Relaxed structures from a DFT study of Ga on Si's site at the C core of the 90° Shockley partial in SiC (F-43m)

They can include metastable forms and reference structures, such as a clean host or a free molecule. Learned potentials proposed many of the starting structures, and made any amorphous part.

The defect in the dipole's cell (C288GaSi287, charge +1), relaxed in r2SCAN:
576
Lattice="15.0888 -15.1411 0.0158 16.9147 15.1411 -0.0209 0 0 12.3218" pbc="T T T"
C 12.057 -10.414 0.011
Si 13.831 -9.78 0.01
C 13.825 -7.881 0.007
Si 15.606 -7.254 0.006
C 15.644 -5.362 0.005
C 20.928 -5.381 0.006
Si 22.702 -4.783 0.022
Si 6.603 -4.704 0.01
Si 12.089 -4.718 0.003
Si 17.431 -4.734 0.003
C 22.753 -2.902 0.024
C 27.85 -2.918 0.005
C 6.528 -2.804 0.005
C 12.187 -2.82 0.002
C 17.533 -2.845 0
Si 2.881 -2.203 0.008
Si 14.029 -2.201 0.003
C 2.636 -0.311 0.022
C 14.278 -0.314 0.004
Si 6.044 0.374 0.026
C 16.269 2.211 -0.003
Si 18.077 2.843 -0.007
Si 12.825 2.904 -0.001
C 18.151 4.733 -0.001
C 23.55 4.679 0.029
C 12.864 4.764 0.005
Si 25.358 5.341 0.013
Si 14.631 5.38 0.002
Si 19.953 5.351 0.004
C 9.341 7.243 -0.002
C 14.637 7.255 0.005
C 19.968 7.252 0.001
Si 11.107 7.857 0.019
Si 16.403 7.887 -0.001
Si 21.759 7.88 0.006
C 11.084 9.715 0.047
C 16.367 9.774 -0.006
C 21.734 9.788 -0.005
Si 12.83 10.358 0.004
Si 18.131 10.406 -0.008
C 18.038 12.298 -0.017
Si 10.93 0.506 0.112
Si 23.533 2.742 0.073
Si 24.526 -2.319 0.171
C 25.059 -0.499 0.607
Si 8.787 0.517 1.195
C 26.601 -0.489 1.311
C 13.06 -12.938 1.543
Si 14.812 -12.295 1.548
C 14.741 -10.406 1.547
C 20.033 -10.366 1.532
Si 16.503 -9.769 1.547
C 11.141 -7.867 1.547
C 16.492 -7.884 1.545
C 21.778 -7.881 1.539
Si 12.93 -7.249 1.548
Si 18.26 -7.249 1.544
C 18.291 -5.37 1.543
C 7.549 -5.295 1.547
C 12.969 -5.345 1.548
Si 20.066 -4.753 1.546
Si 9.366 -4.67 1.512
Si 14.772 -4.73 1.546
C 20.143 -2.873 1.539
C 14.874 -2.835 1.547
C 9.405 -2.731 1.458
Si 11.325 -2.162 1.528
Si 16.694 -2.205 1.539
C 22.152 -0.396 1.488
C 16.925 -0.319 1.525
Si 18.756 0.311 1.497
Si 30.174 0.313 1.507
C 3.265 2.23 1.532
C 13.638 2.223 1.54
C 18.948 2.198 1.527
C 8.447 2.32 1.472
Ga 26.248 2.721 1.538
Si 20.789 2.8 1.533
Si 4.98 2.913 1.515
Si 15.424 2.854 1.539
Si 10.202 2.954 1.53
C 15.493 4.737 1.541
C 20.844 4.707 1.542
C 10.218 4.796 1.54
C 26.246 4.781 1.538
Si 6.696 5.409 1.51
Si 11.991 5.386 1.545
Si 17.277 5.368 1.54
C 17.291 7.258 1.54
C 22.668 7.251 1.548
Si 13.75 7.876 1.546
Si 19.074 7.887 1.539
C 13.717 9.749 1.547
C 19.044 9.785 1.535
Si 15.466 10.395 1.535
Si 20.823 10.423 1.534
C 15.378 12.278 1.522
Si 17.114 12.928 1.521
C 16.903 14.819 1.513
Si 11.119 -9.792 1.551
Si 23.548 -7.288 1.55
Si 7.547 -7.235 1.558
C 23.544 -5.445 1.559
Si 25.294 -4.832 1.625
C 3.83 -2.816 1.554
Si 21.918 -2.275 1.552
Si 26.969 -2.32 1.553
Si 5.61 -2.157 1.566
C 5.337 -0.264 1.609
C 11.717 -0.294 1.586
Si 3.471 0.349 1.56
Si 13.491 0.34 1.554
Si 22.659 5.32 1.566
C 11.99 7.244 1.556
C 25.266 -2.993 1.716
C 24.261 2.066 1.657
Si 23.897 0.232 1.86
C 9.086 -0.277 2.927
Si 8.59 -2.119 3.032
C 29.294 -0.344 3.011
Si 21.332 0.268 3.02
Si 27.412 0.278 2.974
Si 7.58 2.959 3.021
C 7.581 4.803 3.046
C 15.723 -12.926 3.087
Si 17.463 -12.28 3.09
C 12.053 -10.42 3.086
C 17.398 -10.4 3.086
Si 13.829 -9.784 3.085
Si 19.147 -9.755 3.081
C 8.437 -7.866 3.105
C 13.825 -7.885 3.086
C 19.133 -7.887 3.083
Si 15.606 -7.256 3.085
Si 20.895 -7.27 3.081
Si 10.235 -7.233 3.083
C 15.645 -5.365 3.084
C 20.903 -5.417 3.085
C 10.256 -5.297 3.074
Si 22.67 -4.844 3.092
Si 12.08 -4.707 3.086
Si 17.43 -4.736 3.083
Si 6.653 -4.649 3.093
C 22.674 -3.022 3.088
C 27.853 -2.904 3.1
C 12.158 -2.802 3.095
C 17.529 -2.848 3.08
C 6.649 -2.671 3.091
Si 2.871 -2.204 3.087
Si 14.019 -2.196 3.089
Si 19.322 -2.225 3.077
C 2.637 -0.31 3.086
C 14.277 -0.309 3.105
C 19.533 -0.338 3.057
Si 0.822 0.326 3.069
Si 16.099 0.326 3.081
Si 10.865 0.361 3.101
C 27.303 2.133 3.141
C 11.013 2.242 3.064
C 16.275 2.211 3.077
C 21.625 2.154 3.107
C 5.829 2.346 3.066
Si 18.083 2.841 3.073
Si 29.031 2.812 3.067
Si 12.791 2.863 3.077
C 12.845 4.738 3.083
C 18.156 4.734 3.077
C 23.546 4.679 3.127
Si 25.359 5.338 3.076
Si 9.344 5.407 3.075
Si 14.621 5.367 3.081
Si 19.959 5.354 3.081
C 14.63 7.245 3.084
C 9.339 7.254 3.083
C 19.977 7.262 3.079
Si 11.11 7.852 3.101
Si 16.399 7.882 3.08
Si 21.774 7.897 3.084
C 11.093 9.7 3.128
C 16.364 9.769 3.076
C 21.765 9.827 3.075
Si 12.83 10.362 3.092
Si 18.127 10.403 3.072
C 18.033 12.294 3.063
Si 14.47 12.916 3.054
Si 5.992 0.506 3.188
Si 23.511 2.746 3.181
Si 24.356 -2.345 3.268
C 23.839 -0.52 3.73
Si 8.126 0.523 4.281
C 22.298 -0.505 4.405
C 26.735 -0.394 4.548
C 13.061 -12.937 4.627
Si 14.814 -12.298 4.628
C 14.739 -10.408 4.627
C 20.033 -10.363 4.63
Si 11.147 -9.788 4.624
Si 16.502 -9.771 4.626
C 11.14 -7.873 4.623
C 16.49 -7.886 4.626
C 21.779 -7.879 4.622
Si 12.933 -7.252 4.624
Si 18.258 -7.253 4.623
Si 23.548 -7.279 4.638
Si 7.543 -7.234 4.638
C 12.969 -5.35 4.622
C 18.287 -5.376 4.624
C 23.545 -5.429 4.645
C 7.548 -5.297 4.636
Si 20.061 -4.765 4.623
Si 9.363 -4.672 4.626
Si 14.773 -4.732 4.624
C 20.132 -2.894 4.621
C 3.816 -2.83 4.622
C 14.877 -2.84 4.624
C 9.4 -2.733 4.627
Si 21.906 -2.329 4.61
Si 26.96 -2.274 4.63
Si 5.586 -2.161 4.627
Si 16.693 -2.206 4.621
C 16.922 -0.32 4.62
Si 3.424 0.347 4.636
Si 13.441 0.345 4.645
Si 18.734 0.315 4.602
Si 30.156 0.313 4.567
C 3.261 2.232 4.618
C 13.629 2.223 4.621
C 18.932 2.204 4.62
C 8.438 2.323 4.558
Si 20.763 2.817 4.624
Si 26.357 2.795 4.627
Si 4.98 2.917 4.622
Si 10.196 2.915 4.598
Si 15.422 2.851 4.617
C 15.491 4.735 4.621
C 20.836 4.719 4.628
C 26.28 4.709 4.618
C 10.215 4.771 4.61
Si 22.651 5.333 4.645
Si 6.698 5.409 4.597
Si 11.986 5.377 4.625
Si 17.277 5.365 4.619
C 11.988 7.237 4.638
C 17.291 7.255 4.619
C 22.664 7.257 4.631
Si 13.75 7.87 4.626
Si 19.073 7.883 4.619
C 13.719 9.741 4.626
C 19.041 9.78 4.612
Si 15.465 10.396 4.614
Si 20.819 10.415 4.613
C 15.376 12.284 4.601
Si 17.114 12.929 4.6
C 16.9 14.822 4.582
Si 25.303 -4.825 4.683
C 25.278 -2.979 4.739
Si 11.292 -2.163 4.652
C 5.2 -0.286 4.675
C 11.571 -0.272 4.691
C 24.559 2.138 4.737
Si 24.988 0.258 4.946
C 7.825 -0.287 5.996
Si 21.512 0.259 6.046
Si 8.324 -2.154 6.106
C 19.625 -0.339 6.102
C 29.367 -0.341 6.123
Si 27.565 0.264 6.078
C 21.684 2.156 6.137
C 5.876 2.259 6.146
Si 7.585 2.946 6.109
C 7.58 4.793 6.131
Si 9.345 5.395 6.149
C 18.038 12.298 6.144
Si 14.473 12.908 6.14
C 15.722 -12.926 6.169
Si 17.462 -12.278 6.172
C 12.056 -10.416 6.169
C 17.399 -10.396 6.167
Si 13.834 -9.78 6.168
Si 19.147 -9.738 6.163
C 8.442 -7.883 6.177
C 13.823 -7.883 6.167
C 19.139 -7.869 6.164
Si 15.606 -7.255 6.166
Si 10.24 -7.248 6.164
Si 20.907 -7.25 6.163
C 15.643 -5.363 6.166
C 20.928 -5.381 6.167
C 10.27 -5.328 6.154
Si 22.702 -4.783 6.183
Si 6.602 -4.703 6.173
Si 12.088 -4.721 6.163
Si 17.431 -4.734 6.164
C 22.753 -2.901 6.184
C 27.849 -2.92 6.167
C 6.528 -2.804 6.168
C 12.186 -2.823 6.164
C 17.534 -2.845 6.161
Si 2.881 -2.203 6.169
Si 14.028 -2.202 6.164
Si 19.335 -2.221 6.152
C 2.636 -0.311 6.183
C 14.277 -0.315 6.166
Si 0.814 0.326 6.157
Si 16.088 0.325 6.154
Si 6.044 0.374 6.186
C 16.267 2.211 6.16
C 27.27 2.156 6.174
C 11.06 2.343 6.154
Si 18.075 2.843 6.157
Si 23.549 2.751 6.22
Si 29.045 2.826 6.151
Si 12.824 2.904 6.159
C 18.15 4.733 6.162
C 23.549 4.679 6.188
C 12.863 4.764 6.165
Si 25.355 5.322 6.159
Si 14.631 5.38 6.162
Si 19.952 5.352 6.165
C 9.341 7.243 6.159
C 14.637 7.255 6.165
C 19.967 7.252 6.163
Si 11.107 7.856 6.18
Si 16.403 7.888 6.159
Si 21.758 7.881 6.167
C 11.084 9.714 6.208
C 16.367 9.774 6.155
C 21.733 9.788 6.157
Si 12.83 10.356 6.165
Si 18.131 10.406 6.153
Si 24.525 -2.323 6.329
Si 10.929 0.506 6.273
C 25.057 -0.502 6.765
Si 8.787 0.517 7.355
C 26.593 -0.497 7.474
C 9.404 -2.733 7.619
C 22.168 -0.383 7.649
C 8.447 2.32 7.633
C 13.061 -12.936 7.704
Si 14.817 -12.294 7.709
C 14.742 -10.406 7.708
C 20.034 -10.365 7.693
Si 11.13 -9.81 7.712
Si 16.504 -9.768 7.707
C 11.13 -7.888 7.708
C 16.492 -7.883 7.706
C 21.778 -7.88 7.7
Si 12.928 -7.258 7.709
Si 23.548 -7.288 7.711
Si 7.546 -7.242 7.719
Si 18.261 -7.248 7.705
C 12.964 -5.353 7.709
C 18.292 -5.368 7.704
C 23.544 -5.445 7.719
C 7.549 -5.3 7.708
Si 20.067 -4.751 7.706
Si 9.365 -4.673 7.673
Si 14.77 -4.733 7.707
C 20.148 -2.869 7.7
C 3.83 -2.816 7.715
C 14.873 -2.837 7.708
Si 21.925 -2.271 7.714
Si 26.967 -2.33 7.714
Si 5.61 -2.156 7.727
Si 11.324 -2.164 7.689
Si 16.694 -2.206 7.7
C 11.717 -0.295 7.747
C 16.927 -0.319 7.686
Si 3.472 0.349 7.72
Si 13.49 0.34 7.715
Si 18.759 0.311 7.658
Si 30.175 0.313 7.668
C 3.269 2.231 7.693
C 13.637 2.223 7.701
C 18.953 2.199 7.688
Si 26.274 2.723 7.708
Si 20.796 2.802 7.694
Si 4.983 2.913 7.675
Si 15.423 2.855 7.7
Si 10.202 2.954 7.691
C 15.492 4.738 7.702
C 20.845 4.708 7.703
C 26.244 4.665 7.698
C 10.218 4.796 7.7
Si 22.657 5.321 7.728
Si 6.697 5.41 7.671
Si 11.991 5.386 7.706
Si 17.276 5.369 7.701
C 11.99 7.244 7.717
C 22.667 7.249 7.709
C 17.291 7.259 7.701
Si 13.751 7.875 7.707
Si 19.073 7.888 7.7
C 13.717 9.748 7.708
C 19.043 9.786 7.696
Si 15.466 10.395 7.696
Si 20.822 10.423 7.695
C 15.377 12.28 7.682
Si 17.114 12.928 7.682
C 16.903 14.82 7.674
Si 25.294 -4.835 7.786
C 5.338 -0.263 7.769
C 24.383 2.105 7.816
C 25.264 -2.996 7.875
Si 23.921 0.232 8.029
C 9.084 -0.277 9.088
Si 27.4 0.265 9.12
C 15.728 -12.926 9.245
Si 17.467 -12.279 9.249
C 12.053 -10.424 9.249
C 17.399 -10.4 9.247
Si 13.832 -9.784 9.248
Si 19.148 -9.755 9.242
C 13.824 -7.887 9.247
C 19.134 -7.887 9.244
Si 15.606 -7.257 9.246
Si 20.896 -7.269 9.242
Si 10.236 -7.24 9.247
C 15.644 -5.365 9.245
C 20.904 -5.416 9.246
C 10.255 -5.303 9.234
Si 12.079 -4.71 9.248
Si 17.431 -4.735 9.244
C 22.676 -3.02 9.25
C 17.531 -2.848 9.241
Si 2.871 -2.204 9.248
Si 14.019 -2.197 9.25
Si 19.325 -2.223 9.238
Si 8.589 -2.12 9.193
C 2.638 -0.31 9.246
C 19.54 -0.336 9.216
C 29.287 -0.338 9.168
Si 0.825 0.327 9.229
Si 16.099 0.326 9.241
Si 21.34 0.268 9.179
C 11.012 2.242 9.225
C 16.275 2.212 9.236
C 27.247 2.161 9.21
C 5.83 2.346 9.227
Si 18.083 2.841 9.232
Si 29.035 2.814 9.219
Si 12.791 2.863 9.238
Si 7.581 2.959 9.182
C 12.845 4.738 9.244
C 18.156 4.734 9.238
C 7.581 4.803 9.207
Si 9.344 5.407 9.236
Si 14.621 5.367 9.242
Si 19.958 5.355 9.242
C 14.63 7.245 9.245
C 9.339 7.254 9.244
C 19.977 7.263 9.239
Si 16.399 7.883 9.241
Si 21.773 7.897 9.245
C 16.364 9.769 9.236
C 21.764 9.827 9.235
Si 18.127 10.403 9.233
C 18.033 12.295 9.223
Si 14.468 12.916 9.215
C 8.442 -7.885 9.256
Si 22.671 -4.843 9.253
Si 6.652 -4.649 9.252
C 27.853 -2.906 9.26
C 12.157 -2.804 9.255
C 6.648 -2.671 9.251
C 14.277 -0.309 9.265
Si 10.864 0.361 9.262
Si 5.991 0.506 9.347
C 21.653 2.155 9.256
C 23.546 4.678 9.289
Si 25.356 5.319 9.251
Si 11.11 7.851 9.263
C 11.093 9.699 9.29
Si 12.83 10.36 9.254
Si 24.358 -2.346 9.429
Si 23.539 2.752 9.351
C 23.843 -0.514 9.894
Si 8.127 0.523 10.443
C 22.3 -0.503 10.565
C 26.734 -0.395 10.698
Si 30.157 0.312 10.728
C 8.438 2.323 10.719
C 16.901 14.821 10.74
C 13.065 -12.938 10.771
Si 14.816 -12.298 10.781
C 14.739 -10.408 10.789
C 20.033 -10.363 10.791
Si 11.148 -9.788 10.794
Si 16.502 -9.771 10.788
C 11.14 -7.873 10.785
C 16.49 -7.886 10.787
C 21.779 -7.879 10.783
Si 12.933 -7.252 10.787
Si 18.258 -7.252 10.784
Si 23.548 -7.278 10.799
Si 7.543 -7.234 10.796
C 12.969 -5.35 10.783
C 18.287 -5.375 10.785
C 23.545 -5.429 10.805
C 7.548 -5.297 10.79
Si 20.061 -4.765 10.784
Si 25.302 -4.824 10.844
Si 9.363 -4.672 10.786
Si 14.773 -4.732 10.785
C 20.133 -2.893 10.782
C 3.816 -2.83 10.783
C 14.878 -2.84 10.784
C 9.4 -2.733 10.786
Si 21.907 -2.328 10.772
Si 26.96 -2.274 10.789
Si 5.586 -2.161 10.787
Si 11.292 -2.163 10.812
Si 16.694 -2.206 10.781
C 5.201 -0.286 10.836
C 16.922 -0.319 10.779
Si 3.424 0.347 10.797
Si 13.441 0.345 10.805
Si 18.735 0.315 10.761
C 3.261 2.232 10.779
C 13.629 2.223 10.781
C 18.935 2.204 10.774
Si 20.768 2.816 10.779
Si 26.358 2.796 10.798
Si 4.98 2.917 10.783
Si 10.196 2.915 10.759
Si 15.423 2.851 10.777
C 15.491 4.735 10.781
C 20.837 4.718 10.786
C 26.281 4.709 10.784
C 10.215 4.771 10.771
Si 22.652 5.332 10.813
Si 6.699 5.409 10.758
Si 11.986 5.377 10.787
Si 17.277 5.365 10.779
C 11.988 7.237 10.799
C 17.291 7.255 10.78
C 22.664 7.257 10.79
Si 13.75 7.87 10.787
Si 19.073 7.883 10.78
C 13.719 9.741 10.787
C 19.041 9.78 10.773
Si 15.465 10.396 10.775
Si 20.819 10.415 10.774
C 15.376 12.283 10.76
Si 17.114 12.929 10.76
C 25.278 -2.978 10.901
C 11.57 -0.272 10.851
C 24.56 2.139 10.904
Si 24.992 0.261 11.117
C 7.825 -0.287 12.158
Si 21.505 0.259 12.209
Si 27.577 0.268 12.225
C 27.333 2.125 12.239
C 15.718 -12.927 12.328
Si 17.459 -12.279 12.332
C 17.398 -10.396 12.328
Si 19.147 -9.738 12.324
C 8.438 -7.863 12.328
C 19.139 -7.869 12.325
Si 10.24 -7.242 12.327
Si 20.907 -7.25 12.324
C 10.271 -5.322 12.313
Si 8.324 -2.154 12.266
Si 19.333 -2.222 12.313
C 19.62 -0.341 12.261
C 29.374 -0.349 12.281
Si 0.812 0.326 12.317
Si 16.088 0.325 12.313
C 21.666 2.155 12.289
C 5.875 2.259 12.308
C 11.061 2.343 12.315
Si 29.048 2.822 12.3
Si 7.584 2.946 12.27
C 7.58 4.793 12.292
Si 9.345 5.395 12.31
Si 14.475 12.906 12.301
